Simulation summary

Crystal & Space group & Case & Method & Remark & Result \\
\hline
amorphous Al2O3 with 7.2 F per nm² & - & C atom (bonded to 3 H and C; one of 4 alike) of intact adsorbed SiH3(NiPr2), coverage 0.90 per nm² & r2SCAN ΔSCF on r2SCAN+rVV10 geometries & not checked against measurements; one small patch, and a learned potential made the glass; the surface is metastable, as it has a lower form; a bond of the surface opens & C 1s binding energy minus that of C bonded to 3 H and C in gaseous SiH$_{3}$(NiPr$_{2}$) 0.87 eV; C 1s chemical shift in the initial-state approximation, referenced to carbon bonded to 3 H and one C in the free SiH$_{3}$(NiPr$_{2}$) molecule 1.59 eV; final-state contribution to the C 1s core-level shift relative to C bonded to 3 H and C in gas-phase SiH$_{3}$(NiPr$_{2}$) -0.72 eV \\
bare Co(0001) & - & C atom (in CH3; bonded to 3 H, and to 3 Co of the surface) of reacted AlMe2Cl (split into CH3Al (on Co), CH3 (on Co) and Cl (on Co)), coverage 1.19 per nm² & r2SCAN ΔSCF on r2SCAN+rVV10 geometries & not checked against measurements; other products may be lower & C 1s XPS chemical shift vs. gas-phase Al(CH3)2Cl (its C bonded to 3 H and Al), corrected by adding the work function of the surface without the adsorbate -1.11 eV; initial-state part of the C 1s shift (relative to C bonded to 3 H and Al in gaseous AlMe2Cl, after adding the adsorbate-free surface's work function) 2.10 eV; final-state (screening) part of the C 1s shift (relative to C bonded to 3 H and Al in gaseous AlMe2Cl, after adding the adsorbate-free surface's work function) -3.21 eV \\
O-covered Mo(110) (0.50 ML, threefold sites, 2×1) & - & C atom (bonded to 3 H and O; C-O 1.40 Å; one of 2 alike) of intact adsorbed Hf(OMe)4, surface coverage 0.89 nm⁻² & RPBE ΔSCF on r2SCAN+rVV10 geometries & not checked against measurements; the hole is probably overscreened in this small cell & core-level C 1s binding-energy shift (relative to C bonded to 3 H and O in gaseous Hf(OMe)4, after adding the adsorbate-free surface's work function) -0.43 eV \\
α-cristobalite SiO2(101) with 4.9 single silanols per nm² & - & C atom (in a molecule with no bond to the surface; bonded to H, C and N; one of 2 alike) of intact adsorbed imidazole, coverage 0.61 per nm² & PBEsol ΔSCF on r2SCAN+rVV10 geometries & not checked against measurements & core-level C 1s binding-energy shift (relative to C bonded to H, C and N in gaseous imidazole, 1.37 and 1.37 Å from its heavy neighbours) -0.10 eV \\
Ir(111), with a quarter layer of O in fcc hollows (2×2) & - & C atom (bonded to 3 H and Si; one of 3 alike) of intact adsorbed SiMe3(NMe2), coverage 0.98 per nm² & r2SCAN ΔSCF on r2SCAN+rVV10 geometries & not checked against measurements; at best metastable, as a reacted form is lower & C 1s core-electron binding energy shift (ΔCEBE) from C with 3 H and one Si as bonded neighbours in an isolated DMATMS molecule, adsorbate-free work function added -0.19 eV; C 1s core-electron binding-energy shift excluding final-state screening, relative to C coordinated by 3 H and Si in gas-phase SiMe₃(NMe₂), once the work function of the surface without adsorbates is added 1.37 eV; core-hole screening contribution to the C 1s BE shift with respect to C bonded to 3 H and one Si in the free Me3SiNMe2 molecule, with the pre-adsorption work function added -1.56 eV \\
bare Cu(111) & - & C atom (in C3H7Cl2Si; bonded to 2 H, C and Si) of reacted Si(nPr)Cl3 (split into C3H7Cl2Si (on Cu) and Cl (on Cu)), coverage 1.14 per nm² & PBEsol ΔSCF on r2SCAN+rVV10 geometries & not checked against measurements; other products may be lower & core-level C 1s binding-energy shift (relative to C bonded to 2 H, C and Si in gaseous Si(nPr)Cl3, after adding the adsorbate-free surface's work function) -1.86 eV \\
bare Ru(0001) & - & C atom (in C2H6Si; bonded to 3 H and Si, and to Ru of the surface) of the adsorbed product of the step SiMe3* → SiMe2* + Me* (earlier: SiMe3(NMe2) dissociates at its bond to NMe2), coverage 0.99 per nm² & r2SCAN ΔSCF on r2SCAN+rVV10 geometries & not checked against measurements; the product may have lower forms & C 1s core-electron binding energy shift (ΔCEBE) from C with 3 H and one Si as bonded neighbours in an isolated DMATMS molecule, adsorbate-free work function added -0.97 eV; C 1s core-electron binding-energy shift excluding final-state screening, relative to C coordinated by 3 H and Si in gas-phase SiMe₃(NMe₂), once the work function of the surface without adsorbates is added 1.88 eV; core-hole screening contribution to the C 1s BE shift with respect to C bonded to 3 H and one Si in the free Me3SiNMe2 molecule, with the pre-adsorption work function added -2.85 eV \\
amorphous InGaZnO4 with 6.9 OH per nm² & - & C atom (in C2H5; bonded to 3 H and C) of reacted AlEt3 (split into C4H10Al (on O) and C2H5 (on Ga)), coverage 0.86 per nm² & r2SCAN ΔSCF on r2SCAN+rVV10 geometries & not checked against measurements; one small patch, and a learned potential made the glass; the surface is metastable, as it has a lower form; other products may be lower & shift in carbon 1s binding energy from that of carbon bonded to 3 H and one C in the gas-phase AlEt3 monomer -0.67 eV; initial-state part of the C 1s shift (relative to C bonded to 3 H and C in gaseous AlEt3) 0.46 eV; final-state (screening) part of the C 1s shift (relative to C bonded to 3 H and C in gaseous AlEt3) -1.13 eV \\
C & Fd-3m & interstitial C, charge -2, atom: C with 3 C at 1.33 to 1.40 Å, bonded to the defect's own C & HSE06 ΔSCF on r2SCAN geometries & such values missed their lab check & C 1s core-level binding energy shift from the defect-free crystal -7.29 eV \\
bare Si(100) p(2×2) surface with tilted dimers & - & C atom (bonded to 3 H and O; one of 4 alike) of intact adsorbed Ti(OMe)4, surface coverage 0.85 nm⁻² & PBEsol ΔSCF on r2SCAN+rVV10 geometries & not checked against measurements; less sure, as electrons probably drifted into a level that the hole pulls down & core-level C 1s binding-energy shift (relative to C bonded to 3 H and O in gaseous Ti(OMe)4) -0.15 eV \\
TiN(100) (clean surface) & - & C atom (bonded to 2 H and 2 C; one of 2 alike) of intact adsorbed 3-hexyne, surface coverage 0.86 nm⁻² & RPBE ΔSCF on r2SCAN+rVV10 geometries & not checked against measurements; a bond of the surface opens; the hole is probably overscreened in this small cell & core-level C 1s binding-energy shift (relative to C bonded to 2 H and 2 C in gaseous hexyne, after adding the adsorbate-free surface's work function) -2.93 eV \\
clean Si-Co-Si trilayer-terminated CoSi$_{2}$(111) & - & C atom (in C2H5; bonded to 2 H and C, and to Si of the surface) of reacted GaEt3 (split into C4H10Ga (on Co and Si) and C2H5 (on Si)), surface coverage 0.91 nm⁻² & r2SCAN ΔSCF on r2SCAN+rVV10 geometries & not checked against measurements; other products may be lower & core-level C 1s binding-energy shift (relative to C bonded to 2 H, C and Ga in gaseous GaEt3, after adding the adsorbate-free surface's work function) -0.92 eV; initial-state part of the C 1s shift (relative to C bonded to 2 H, C and Ga in gaseous GaEt3, after adding the adsorbate-free surface's work function) 1.33 eV; final-state (screening) part of the C 1s shift (relative to C bonded to 2 H, C and Ga in gaseous GaEt3, after adding the adsorbate-free surface's work function) -2.25 eV \\
bare monoclinic HfO2(001) & - & C atom (in CH3; bonded to 3 H, and to Hf of the surface) of reacted AlMe3 (split into C2H6Al (on Hf and O) and CH3 (on Hf)), coverage 0.95 per nm² & r2SCAN ΔSCF on r2SCAN+rVV10 geometries & not checked against measurements; the surface is metastable, as it has a lower form; other products may be lower & C 1s binding energy shift relative to C bonded to 3 H and Al in gas-phase trimethylaluminum -1.21 eV; initial-state shift ΔE$_{init}$(C 1s) relative to C bonded to 3 H and Al in a free AlMe3 molecule 0.33 eV; final-state (screening) part of the C 1s shift (relative to C bonded to 3 H and Al in gaseous AlMe3) -1.54 eV \\
dimerized Ge(100) (2×1) with a monolayer of H, one on each dimer atom & - & C atom (in C9H24HfN3; bonded to 2 H, N and C; one of 3 alike) of the adsorbed product of the step Ge-H* + Hf(NEtMe)4 → Ge-Hf(NEtMe)3* + HNEtMe, surface coverage 0.78 nm⁻² & r2SCAN ΔSCF on r2SCAN+rVV10 geometries & not checked against measurements; the product may have lower forms & C 1s XPS peak shift in binding energy, referenced to C with bonds to 2 H, N and C in Hf(NEtMe)4 vapour -0.20 eV; initial-state part of the C 1s shift (relative to C bonded to 2 H, N and C in gaseous Hf(NEtMe)4) 0.90 eV; final-state (screening) part of the C 1s shift (relative to C bonded to 2 H, N and C in gaseous Hf(NEtMe)4) -1.10 eV \\
clean C54-TiSi$_{2}$(001) slab & - & C atom (bonded to 3 H and N; one of 6 alike) of intact adsorbed HfCp(NMe2)3, surface coverage 0.64 nm⁻² & PBEsol ΔSCF on r2SCAN+rVV10 geometries & not checked against measurements; the thin slab distorts; the surface is metastable, as it has a lower form; partly dissociated, with a bond stretched by over 18%; the hole is probably overscreened in this small cell; a charge-transfer final state, so the main line may lie higher & C 1s binding energy shift with respect to C bound to 3 H and one N in gaseous CpHf(NMe2)3 after addition of the adsorbate-free surface's work function -0.88 eV \\
H:Si$_{0.5}$Ge$_{0.5}$(100)-(2×1) with both atoms of every dimer singly H-terminated & - & C atom (in C4H9O; bonded to 2 H and 2 C; one of 2 alike) of reacted butanal (turned into C4H9O (with H from the slab, on Si)), surface coverage 0.82 nm⁻² & PBEsol ΔSCF on r2SCAN+rVV10 geometries & not checked against measurements; one random arrangement of the alloy; other products may be lower & core-level C 1s binding-energy shift (relative to C bonded to 2 H and 2 C in gaseous butanal, 1.52 and 1.52 Å from its heavy neighbours) -1.73 eV \\
AlN(10$\bar{1}$0) with coadsorbed NH$_{2}$ and H, one on each first-layer Al and N atom, respectively & - & C atom (in C4H10AlO; bonded to 3 H and Al) of the adsorbed product of the step N-H* + AlMe2(OiPr) → N-AlMe(OiPr)* + CH4, surface coverage 1.08 nm⁻² & r2SCAN ΔSCF on r2SCAN+rVV10 geometries & not checked against measurements; the product may have lower forms & C 1s CLS (reference: C bonded to 3 H and Al in AlMe2(OiPr) gas) -1.68 eV; initial-state part of the C 1s shift (relative to C bonded to 3 H and Al in gaseous AlMe2(OiPr)) -0.38 eV; final-state (screening) part of the C 1s shift (relative to C bonded to 3 H and Al in gaseous AlMe2(OiPr)) -1.30 eV \\
SiO$_{2}$ on (1$\bar{1}$00)-oriented SiC (4H polytype) & - & C atom (bonded to 3 Si at 1.79 Å; 0.0 Å from the defect's centre; 1.2 Å into the 4H-SiC from the interface) at a C dangling bond (backed by three Si) (charge -1; 1.2 Å into the 4H-SiC from the interface) in a stack & HSE06 ΔSCF & atoms' shifts narrowly missed their lab check; one small model of the interface & C 1s XPS chemical shift from the mean binding energy in the defect-free 4H-SiC interior -2.17 eV \\
bare Pnma-NiSi(010) (shortest cell edge along b) & - & C atom (bonded to 3 H and O) of intact adsorbed MeOH, surface coverage 0.89 nm⁻² & PBEsol ΔSCF on r2SCAN+rVV10 geometries & not checked against measurements; the thin slab distorts; the surface is metastable, as it has a lower form & core-level C 1s binding-energy shift (relative to C bonded to 3 H and O in gaseous MeOH, after adding the adsorbate-free surface's work function) -0.88 eV \\
bare (10$\bar{1}$0) facet of hexagonal wurtzite ZnO & - & C atom (in C4H12HfN2; bonded to 3 H and N; C-N 1.46 Å) of the adsorbed product of the step Hf(NMe2)3* → Hf(NMe2)2* + NMe2* (earlier: Hf(NMe2)4 dissociates at its bond to NMe2), surface coverage 0.75 nm⁻² & PBEsol ΔSCF on r2SCAN+rVV10 geometries & not checked against measurements; the product may have lower forms & C 1s CLS vs. the C site with one N and 3 H as bonded neighbours in gas-phase TDMAHf 0.08 eV \\
clean W(110) & - & C atom (in C8H22MoN4; bonded to 2 H and N, and to 3 W of the surface; one of 2 alike) of reacted Mo(NMe2)4 (split into C8H22MoN4 (on W) and 2 × H (on W)), surface coverage 0.88 nm⁻² & RPBE ΔSCF on r2SCAN+rVV10 geometries & not checked against measurements; other products may be lower & core-level C 1s binding-energy shift (relative to C bonded to 3 H and N in gaseous Mo(NMe2)4, after adding the adsorbate-free surface's work function) -0.68 eV \\
NiAl(110) (clean surface) & - & C atom (in CH3; bonded to 3 H, and to Al and 2 Ni of the surface) of reacted GaMe3 (split into C2H6Ga (on Ni) and CH3 (on Al and Ni)), surface coverage 1.08 nm⁻² & RPBE ΔSCF on r2SCAN+rVV10 geometries & not checked against measurements; other products may be lower & C 1s XPS chemical shift vs. gas-phase Ga(CH3)3 (C bonded to 3 H and Ga) after adding the surface's pre-adsorption work function -0.83 eV \\
RuAl(110) (clean surface) & - & C atom (bonded to 2 H and 2 C) of intact adsorbed (2,4-dimethylpentadienyl)(ethylcyclopentadienyl)ruthenium, surface coverage 1.00 nm⁻² & PBEsol ΔSCF on r2SCAN+rVV10 geometries & not checked against measurements; partly dissociated, with a bond stretched by over 18% & core-level C 1s binding-energy shift (relative to C bonded to 2 H and 2 C in gaseous Ru(EtCp)(dmpd), after adding the adsorbate-free surface's work function) -0.87 eV \\